{"formula": "gallium nitride", "case": "N monovacancy complexed with a Fe-on-Ga substitution (V_{N}–Fe_{Ga}), charge +3, spin 5/2, about C3v symmetry, nucleus: Ga with 4 N at 1.93 to 1.95 Å, 5.0 Å from the atom with the most spin, mean of 3 alike", "xc": "HSE06", "remark": "the isotropic part lacks core polarization", "isotropic ⁶⁹Ga hyperfine coupling a [MHz]": 0.41, "axial ⁶⁹Ga hyperfine coupling b (A∥ = a + 2b) [MHz]": 0.14}